Calculated properties

Task: estimate the r2SCAN meta-GGA result for Ga₂Al₂BP₅ [R3m] (R3m order with 14% unlike pairs).
Answer: mean atomic volume 18.7 Å³ per atom